Crystal  Symmetry  Case  Functional  Calculated band gap [eV]  lab value
Mg2GeO4  Fd-3m, No. 227  external pressure of 5 GPa  WC  3.6  Mg2GeO4 (spinel, Fd-3m): optical gap = 5.1 eV (film, spectroscopic ellipsometry)
Ru3CoNiCu5  P4mm, No. 99  external pressure of 8 GPa  DFT-HSE06  0.0  -
Y2ScZn6Al6  Fmmm  -  HISS  0.0  -
YTi2B2  I4/mmm  on the lattice of LaTi2B2  DFT-HSE06  0.0  -
RhPd3  Pmmm, No. 47  -  DFT-r2SCAN  0.0  -
PbNbS3  Pm-3m, No. 221  -  DFT-PBEsol  0.0  PbNbS3 (tetragonal): band gap = 0 eV (a metal, no gap)
LaAlTeSe  Pm, No. 6  under uniaxial strain of -0.75% in the [010] direction  DFT-HSE06  0.7  -
LaCuAg3Si2  Amm2, No. 38  under biaxial strain of +1.5% in the (001) plane  vdW-DF2  0.0  -